First-principles data

GaAu6Ag2Sb (C2) was studied in r2SCAN, where its formation energy per atom equals -0.01 eV per atom. YBO2Se (Cmc21) was studied in PBEsol (remark: doubtful), where its hole conductivity effective mass (directional harmonic mean) equals 0.670 mₑ.